Neutral V_{Cd} (site 1 of 4) in Cd4Hg2S3Te3 (P1) (24-site supercell, all Δμ = 0 relative to the elemental phases) was studied in BLYP (remark: doubtful), where its defect formation energy equals 2.50 eV. Within HSE06 hybrid DFT, Mo substituting for V in Nb2V3Al (R-3m) (1 in 12) is found to have a mean density of states in a window of roughly ±0.4 eV centred on E_F of 0.744 states/eV per atom.